compound  space group  system  theory  remark  result
NiAuSn6Bi2  No. 5  -2.25% (010) biaxial strain  GGA-PBE  -  density of states within about 0.2 eV of the Fermi level 0.444 states/eV per atom
indium (In)  No. 229  -  r²SCAN+D3(BJ)  doubtful: the k-mesh, or the interpolation on it, may be too coarse  density of states within about 0.2 eV of the Fermi level 0.430 states/eV per atom; mean Fermi velocity 16.30 10⁵ m/s
SiSn  No. 225  -  GGA-PBEsol  -  density of states within about 0.2 eV of the Fermi level 0.529 states/eV per atom
Ni3Ge2  No. 187  -  r²SCAN  -  density of states within about 0.2 eV of the Fermi level 0.446 states/eV per atom
PbTaNb2O6  No. 38  -  GGA-PBEsol  doubtful  density of states within about 0.2 eV of the Fermi level 0.334 states/eV per atom
Ti2Nb2CN3  Pmmm  -1% uniaxial strain along [010]  optB88-vdW  -  density of states within about 0.2 eV of the Fermi level 0.405 states/eV per atom
Lu2RuFeSi2  No. 115  -  LDA (VWN)  -  density of states within about 0.2 eV of the Fermi level 0.733 states/eV per atom
rhodium germanide (RhGe)  No. 221  -  GGA-PBEsol  -  density of states within about 0.2 eV of the Fermi level 1.194 states/eV per atom
Fe2Co3Ni3  No. 99  uniaxially strained by +0.5% along [001]  GGA-PBEsol  -  density of states within about 0.2 eV of the Fermi level 0.821 states/eV per atom; spin polarisation near the Fermi level -53.33 %; largest spin moment on one atom 2.691 μB
ThTc2Si2  No. 139  ε_biax = +1.6% in the (001) plane, all other strains zero  r²SCAN  -  density of states within about 0.2 eV of the Fermi level 0.776 states/eV per atom; mean in-plane stress, positive in tension 5.480 GPa
CuTlF4  No. 65  pressure: 1 GPa  LDA+U  -  density of states within about 0.2 eV of the Fermi level 0.219 states/eV per atom; spin polarisation near the Fermi level -3.71 %; largest spin moment on one atom 0.713 μB
Y4PS3  No. 221  -  GGA-PBEsol  -  density of states within about 0.2 eV of the Fermi level 0.350 states/eV per atom; shear modulus (Hill average) 60.31 GPa; Young's modulus (Hill average) 151.4 GPa; elastic constant C11 255.6 GPa; elastic constant C12 26.74 GPa; elastic constant C44 38.12 GPa